Relaxed structures from a DFT study of AsH3 adsorbed on GaN(0001), with OH on three in four of the top Ga atoms and H2O on the rest

They can include metastable forms and reference structures, such as a clean host or a free molecule. Learned potentials proposed many of the starting structures, and made any amorphous part.

A slab (AsGa48H27N48O12), relaxed in r2SCAN+rVV10 with the first 57 atoms held:
136
Lattice="11.0056 0 0 -5.5028 9.5311 0 0 0 29" pbc="T T F"
H 1.828 0.011 5
H -0.904 1.588 5.001
H 1.827 3.166 5.001
H 7.331 3.188 5
H 4.599 4.765 5.001
H 7.33 6.343 5
H 1.828 6.365 5.001
H -0.904 7.942 5.001
H 1.827 9.52 5.001
N 7.339 0.003 6.021
N 4.586 1.588 5.954
N 10.085 1.588 6.021
N 1.836 3.18 6.021
N 7.339 3.174 6.02
N -0.917 4.766 5.954
N 4.582 4.765 6.021
N -3.667 6.357 6.02
N 1.836 6.351 6.021
N -0.921 7.942 6.021
N 4.586 7.942 5.954
N -3.667 9.528 6.02
Ga 3.708 0.068 6.604
Ga 0.917 1.588 6.64
Ga 6.341 1.589 6.604
Ga 3.708 3.109 6.604
Ga -1.795 3.245 6.604
Ga 0.839 4.766 6.604
Ga 6.42 4.765 6.64
Ga -1.795 6.286 6.604
Ga 3.708 6.422 6.604
Ga 0.917 7.942 6.64
Ga 6.342 7.943 6.604
Ga 3.708 9.463 6.603
N 3.668 0 8.56
N 9.171 0 8.56
N 0.917 1.589 8.56
N 6.42 1.589 8.56
N -1.834 3.177 8.56
N 3.668 3.177 8.56
N 0.917 4.766 8.56
N 6.42 4.766 8.56
N -1.834 6.354 8.56
N 3.668 6.354 8.56
N -4.586 7.943 8.56
N 0.917 7.943 8.56
Ga 1.834 0 9.198
Ga 7.337 0 9.198
Ga -0.917 1.589 9.198
Ga 4.586 1.589 9.198
Ga 1.834 3.177 9.198
Ga 7.337 3.177 9.198
Ga -0.917 4.766 9.198
Ga 4.586 4.766 9.198
Ga -3.668 6.354 9.198
Ga 1.834 6.354 9.198
Ga -0.917 7.943 9.198
Ga 4.586 7.943 9.198
N -0.913 1.603 11.132
N 1.836 3.173 11.144
N 7.334 3.163 11.142
N -0.915 4.776 11.141
N 4.587 4.77 11.142
N 7.34 6.341 11.135
N 1.828 6.355 11.142
N -0.913 7.943 11.145
N 4.585 7.955 11.136
N -3.668 9.525 11.132
N 1.824 9.526 11.148
N 4.588 1.591 11.153
Ga 9.167 0.021 11.771
Ga 0.918 1.577 11.779
Ga 6.418 1.581 11.821
Ga -1.833 3.193 11.789
Ga 3.672 3.179 11.785
Ga 0.913 4.763 11.79
Ga 6.428 4.753 11.784
Ga -1.835 6.358 11.803
Ga 3.664 6.368 11.765
Ga -4.58 7.931 11.77
Ga 0.914 7.938 11.817
Ga -1.836 9.528 11.791
N 9.179 0.041 13.705
N 0.928 1.569 13.713
N -1.834 3.207 13.719
N 6.423 4.735 13.719
N 0.921 4.751 13.739
N -1.848 6.361 13.747
N 3.676 6.387 13.71
N 6.423 7.918 13.704
N -1.847 9.53 13.726
N 6.411 1.565 13.79
N 3.673 3.199 13.753
N 0.917 7.921 13.768
Ga 1.827 3.161 14.304
Ga 4.6 4.794 14.285
Ga 4.596 7.981 14.266
Ga -0.905 1.629 14.357
Ga 4.563 1.578 14.389
Ga 7.354 3.16 14.401
Ga -0.922 4.78 14.406
Ga 1.848 6.335 14.392
Ga 7.326 6.336 14.382
Ga -0.934 7.948 14.4
Ga -3.674 9.508 14.372
Ga 1.856 9.506 14.403
O 4.237 1.66 16.21
O -0.693 1.874 16.164
O 1.935 2.858 16.226
O 7.604 3.214 16.217
O -0.775 5.127 16.202
O 4.635 5.072 16.2
O 2.206 6.116 16.187
O 6.986 6.256 16.203
O -1.01 8.179 16.217
O 4.642 8.236 16.189
O -3.978 9.403 16.195
O 2.235 9.36 16.203
H 2.788 2.311 16.392
H 3.777 5.542 16.437
H 5.465 5.624 16.393
H 3.804 8.743 16.42
H 5.485 8.759 16.395
H 9.456 2.157 16.525
H 1.137 2.345 16.501
H 4.286 0.766 16.585
H 7.52 5.541 16.581
H 1.453 5.697 16.627
H -3.361 8.764 16.581
H 6.896 2.778 16.704
H -0.928 4.345 16.744
H -0.975 7.315 16.653
H 1.559 8.855 16.672
H 0.46 0.488 18.738
H 9.29 0.624 18.736
As -0.571 1.455 19.282
H 10.384 0.745 20.624

A slab (AsGa48H27N48O12), relaxed in r2SCAN+rVV10 with the first 57 atoms held:
136
Lattice="11.0056 0 0 -5.5028 9.5311 0 0 0 29" pbc="T T F"
H 1.828 0.011 5
H -0.904 1.588 5.001
H 1.827 3.166 5.001
H 7.331 3.188 5
H 4.599 4.765 5.001
H 7.33 6.343 5
H 1.828 6.365 5.001
H -0.904 7.942 5.001
H 1.827 9.52 5.001
N 7.339 0.003 6.021
N 4.586 1.588 5.954
N 10.085 1.588 6.021
N 1.836 3.18 6.021
N 7.339 3.174 6.02
N -0.917 4.766 5.954
N 4.582 4.765 6.021
N -3.667 6.357 6.02
N 1.836 6.351 6.021
N -0.921 7.942 6.021
N 4.586 7.942 5.954
N -3.667 9.528 6.02
Ga 3.708 0.068 6.604
Ga 0.917 1.588 6.64
Ga 6.341 1.589 6.604
Ga 3.708 3.109 6.604
Ga -1.795 3.245 6.604
Ga 0.839 4.766 6.604
Ga 6.42 4.765 6.64
Ga -1.795 6.286 6.604
Ga 3.708 6.422 6.604
Ga 0.917 7.942 6.64
Ga 6.342 7.943 6.604
Ga 3.708 9.463 6.603
N 3.668 0 8.56
N 9.171 0 8.56
N 0.917 1.589 8.56
N 6.42 1.589 8.56
N -1.834 3.177 8.56
N 3.668 3.177 8.56
N 0.917 4.766 8.56
N 6.42 4.766 8.56
N -1.834 6.354 8.56
N 3.668 6.354 8.56
N -4.586 7.943 8.56
N 0.917 7.943 8.56
Ga 1.834 0 9.198
Ga 7.337 0 9.198
Ga -0.917 1.589 9.198
Ga 4.586 1.589 9.198
Ga 1.834 3.177 9.198
Ga 7.337 3.177 9.198
Ga -0.917 4.766 9.198
Ga 4.586 4.766 9.198
Ga -3.668 6.354 9.198
Ga 1.834 6.354 9.198
Ga -0.917 7.943 9.198
Ga 4.586 7.943 9.198
N -0.913 1.602 11.134
N 1.836 3.172 11.143
N 7.336 3.164 11.144
N -0.917 4.774 11.142
N 4.585 4.769 11.141
N 7.34 6.342 11.132
N 1.828 6.355 11.142
N -0.913 7.941 11.145
N 4.585 7.955 11.136
N -3.666 9.526 11.131
N 1.825 9.527 11.15
N 4.589 1.59 11.153
Ga 9.168 0.021 11.773
Ga 0.919 1.576 11.78
Ga 6.418 1.582 11.823
Ga -1.832 3.19 11.795
Ga 3.671 3.177 11.786
Ga 0.913 4.763 11.789
Ga 6.426 4.754 11.778
Ga -1.837 6.357 11.803
Ga 3.664 6.368 11.764
Ga -4.579 7.932 11.767
Ga 0.914 7.938 11.815
Ga -1.835 9.528 11.792
N 9.18 0.041 13.709
N 0.93 1.567 13.712
N -1.832 3.201 13.732
N 6.417 4.738 13.708
N 0.921 4.752 13.736
N -1.852 6.358 13.747
N 3.675 6.388 13.71
N 6.424 7.919 13.699
N -1.844 9.529 13.726
N 6.413 1.568 13.795
N 3.672 3.196 13.753
N 0.916 7.921 13.766
Ga 1.826 3.161 14.306
Ga 4.598 4.792 14.283
Ga 4.599 7.98 14.264
Ga -0.902 1.625 14.369
Ga 4.563 1.577 14.395
Ga 7.349 3.168 14.395
Ga -0.918 4.779 14.407
Ga 1.847 6.335 14.389
Ga 7.319 6.337 14.381
Ga -0.935 7.944 14.399
Ga -3.67 9.507 14.373
Ga 1.856 9.505 14.4
O 4.244 1.656 16.214
O -0.586 1.796 16.169
O 1.902 2.854 16.225
O 7.567 3.324 16.212
O -0.716 5.081 16.205
O 4.597 5.071 16.199
O 2.182 6.106 16.189
O 6.972 6.229 16.198
O -1.004 8.162 16.218
O 4.684 8.223 16.188
O -3.949 9.354 16.195
O 2.231 9.352 16.201
H 2.737 2.303 16.407
H 3.724 5.532 16.42
H 5.41 5.643 16.392
H 3.865 8.738 16.435
H 5.547 8.733 16.382
H 1.076 2.351 16.468
H 7.401 5.418 16.519
H 4.303 0.763 16.589
H 1.435 5.651 16.606
H -0.966 7.293 16.644
H -3.305 8.729 16.562
H 9.625 1.988 16.686
H 6.867 2.887 16.71
H -1.165 4.414 16.736
H 1.561 8.824 16.653
H 6.722 1.268 18.744
As 8.209 1.233 19.039
H 2.705 9.254 19.148
H 7.973 1.394 20.531

A slab (AsGa48H27N48O12), relaxed in r2SCAN+rVV10 with the first 57 atoms held:
136
Lattice="11.0056 0 0 -5.5028 9.5311 0 0 0 29" pbc="T T F"
H 1.828 0.011 5
H -0.904 1.588 5.001
H 1.827 3.166 5.001
H 7.331 3.188 5
H 4.599 4.765 5.001
H 7.33 6.343 5
H 1.828 6.365 5.001
H -0.904 7.942 5.001
H 1.827 9.52 5.001
N 7.339 0.003 6.021
N 4.586 1.588 5.954
N 10.085 1.588 6.021
N 1.836 3.18 6.021
N 7.339 3.174 6.02
N -0.917 4.766 5.954
N 4.582 4.765 6.021
N -3.667 6.357 6.02
N 1.836 6.351 6.021
N -0.921 7.942 6.021
N 4.586 7.942 5.954
N -3.667 9.528 6.02
Ga 3.708 0.068 6.604
Ga 0.917 1.588 6.64
Ga 6.341 1.589 6.604
Ga 3.708 3.109 6.604
Ga -1.795 3.245 6.604
Ga 0.839 4.766 6.604
Ga 6.42 4.765 6.64
Ga -1.795 6.286 6.604
Ga 3.708 6.422 6.604
Ga 0.917 7.942 6.64
Ga 6.342 7.943 6.604
Ga 3.708 9.463 6.603
N 3.668 0 8.56
N 9.171 0 8.56
N 0.917 1.589 8.56
N 6.42 1.589 8.56
N -1.834 3.177 8.56
N 3.668 3.177 8.56
N 0.917 4.766 8.56
N 6.42 4.766 8.56
N -1.834 6.354 8.56
N 3.668 6.354 8.56
N -4.586 7.943 8.56
N 0.917 7.943 8.56
Ga 1.834 0 9.198
Ga 7.337 0 9.198
Ga -0.917 1.589 9.198
Ga 4.586 1.589 9.198
Ga 1.834 3.177 9.198
Ga 7.337 3.177 9.198
Ga -0.917 4.766 9.198
Ga 4.586 4.766 9.198
Ga -3.668 6.354 9.198
Ga 1.834 6.354 9.198
Ga -0.917 7.943 9.198
Ga 4.586 7.943 9.198
N -0.913 1.603 11.132
N 1.836 3.172 11.144
N 7.335 3.164 11.141
N -0.915 4.776 11.141
N 4.587 4.77 11.142
N 7.34 6.342 11.135
N 1.828 6.355 11.142
N -0.913 7.943 11.146
N 4.586 7.954 11.136
N -3.669 9.527 11.133
N 1.825 9.525 11.147
N 4.588 1.59 11.152
Ga 9.168 0.021 11.771
Ga 0.916 1.577 11.782
Ga 6.419 1.58 11.818
Ga -1.834 3.192 11.79
Ga 3.672 3.178 11.784
Ga 0.914 4.763 11.791
Ga 6.428 4.753 11.783
Ga -1.835 6.358 11.804
Ga 3.664 6.368 11.765
Ga -4.579 7.931 11.77
Ga 0.914 7.937 11.816
Ga -1.837 9.528 11.792
N 3.655 0 13.728
N 9.179 0.04 13.704
N 0.925 1.57 13.719
N -1.836 3.207 13.719
N 0.923 4.749 13.74
N 6.423 4.737 13.717
N -1.848 6.361 13.749
N 3.675 6.386 13.709
N 6.424 7.918 13.705
N 6.414 1.564 13.785
N 3.675 3.197 13.75
N 0.917 7.92 13.768
Ga 1.829 3.159 14.307
Ga 4.6 4.793 14.283
Ga 4.596 7.981 14.265
Ga -0.909 1.629 14.365
Ga 4.569 1.578 14.382
Ga 7.352 3.161 14.4
Ga -0.922 4.779 14.404
Ga 1.848 6.334 14.392
Ga 7.326 6.336 14.383
Ga -0.934 7.948 14.401
Ga -3.675 9.509 14.374
Ga 1.857 9.505 14.401
O 4.27 1.67 16.21
O -0.728 1.867 16.174
O 1.988 2.865 16.225
O 7.574 3.211 16.218
O -0.779 5.103 16.205
O 4.632 5.071 16.199
O 2.204 6.119 16.188
O 6.985 6.253 16.203
O -1.011 8.18 16.218
O 4.642 8.237 16.186
O -3.981 9.41 16.195
O 2.241 9.359 16.2
H 2.859 2.333 16.384
H 3.774 5.542 16.434
H 5.463 5.623 16.392
H 3.802 8.747 16.413
H 5.485 8.763 16.388
H 9.406 2.114 16.527
H 4.306 0.777 16.589
H 1.224 2.343 16.555
H 7.514 5.531 16.578
H 1.455 5.693 16.627
H -3.361 8.777 16.587
H 6.851 2.781 16.689
H -0.909 4.296 16.717
H -0.978 7.319 16.659
H 1.567 8.857 16.674
H 10.684 0.062 18.804
H 9.678 1.969 19.114
As 0.101 1.466 19.18
H -0.027 1.165 20.665

A slab (AsGa48H27N48O12), relaxed in r2SCAN+rVV10 with the first 57 atoms held:
136
Lattice="11.0056 0 0 -5.5028 9.5311 0 0 0 29" pbc="T T F"
H 1.828 0.011 5
H -0.904 1.588 5.001
H 1.827 3.166 5.001
H 7.331 3.188 5
H 4.599 4.765 5.001
H 7.33 6.343 5
H 1.828 6.365 5.001
H -0.904 7.942 5.001
H 1.827 9.52 5.001
N 7.339 0.003 6.021
N 4.586 1.588 5.954
N 10.085 1.588 6.021
N 1.836 3.18 6.021
N 7.339 3.174 6.02
N -0.917 4.766 5.954
N 4.582 4.765 6.021
N -3.667 6.357 6.02
N 1.836 6.351 6.021
N -0.921 7.942 6.021
N 4.586 7.942 5.954
N -3.667 9.528 6.02
Ga 3.708 0.068 6.604
Ga 0.917 1.588 6.64
Ga 6.341 1.589 6.604
Ga 3.708 3.109 6.604
Ga -1.795 3.245 6.604
Ga 0.839 4.766 6.604
Ga 6.42 4.765 6.64
Ga -1.795 6.286 6.604
Ga 3.708 6.422 6.604
Ga 0.917 7.942 6.64
Ga 6.342 7.943 6.604
Ga 3.708 9.463 6.603
N 3.668 0 8.56
N 9.171 0 8.56
N 0.917 1.589 8.56
N 6.42 1.589 8.56
N -1.834 3.177 8.56
N 3.668 3.177 8.56
N 0.917 4.766 8.56
N 6.42 4.766 8.56
N -1.834 6.354 8.56
N 3.668 6.354 8.56
N -4.586 7.943 8.56
N 0.917 7.943 8.56
Ga 1.834 0 9.198
Ga 7.337 0 9.198
Ga -0.917 1.589 9.198
Ga 4.586 1.589 9.198
Ga 1.834 3.177 9.198
Ga 7.337 3.177 9.198
Ga -0.917 4.766 9.198
Ga 4.586 4.766 9.198
Ga -3.668 6.354 9.198
Ga 1.834 6.354 9.198
Ga -0.917 7.943 9.198
Ga 4.586 7.943 9.198
N -0.913 1.603 11.133
N 1.836 3.172 11.144
N 7.335 3.163 11.143
N -0.916 4.775 11.142
N 4.587 4.77 11.142
N 7.34 6.341 11.134
N 1.828 6.356 11.142
N -0.913 7.942 11.145
N 4.585 7.955 11.136
N -3.668 9.526 11.132
N 1.825 9.527 11.149
N 4.589 1.591 11.152
Ga 9.168 0.022 11.772
Ga 0.917 1.577 11.78
Ga 6.418 1.581 11.822
Ga -1.833 3.191 11.793
Ga 3.672 3.178 11.784
Ga 0.913 4.764 11.789
Ga 6.428 4.753 11.783
Ga -1.836 6.358 11.803
Ga 3.664 6.368 11.764
Ga -4.579 7.931 11.767
Ga 0.914 7.938 11.817
Ga -1.836 9.528 11.791
N 3.657 -0.001 13.726
N 9.18 0.041 13.707
N 0.927 1.569 13.715
N -1.834 3.204 13.726
N 6.422 4.736 13.716
N 0.921 4.752 13.736
N -1.849 6.361 13.746
N 3.675 6.386 13.708
N 6.423 7.918 13.701
N 6.412 1.566 13.792
N 3.673 3.198 13.751
N 0.917 7.921 13.769
Ga 1.827 3.162 14.302
Ga 4.599 4.793 14.283
Ga 4.596 7.98 14.262
Ga -0.905 1.627 14.369
Ga 4.564 1.578 14.39
Ga 7.353 3.162 14.403
Ga -0.921 4.78 14.404
Ga 1.847 6.335 14.391
Ga 7.324 6.336 14.381
Ga -0.935 7.947 14.4
Ga -3.673 9.509 14.369
Ga 1.857 9.506 14.403
O 4.243 1.665 16.213
O -0.665 1.841 16.177
O 1.941 2.876 16.221
O 7.581 3.241 16.221
O -0.762 5.107 16.202
O 4.621 5.071 16.199
O 2.2 6.116 16.187
O 6.982 6.253 16.201
O -1.018 8.169 16.218
O 4.646 8.226 16.186
O -3.961 9.372 16.191
O 2.247 9.363 16.201
H 2.791 2.332 16.399
H 3.758 5.539 16.429
H 5.445 5.63 16.393
H 3.81 8.74 16.415
H 5.492 8.744 16.389
H 1.145 2.376 16.525
H 4.282 0.771 16.59
H 9.49 2.062 16.586
H 7.487 5.509 16.567
H 1.451 5.681 16.62
H -3.343 8.719 16.553
H 6.862 2.816 16.702
H -0.984 4.331 16.727
H -0.98 7.304 16.651
H 1.572 8.866 16.679
H -5.361 9.386 18.916
H -3.188 9.335 19.084
As 1.237 0.865 19.186
H 1.121 0.666 20.689
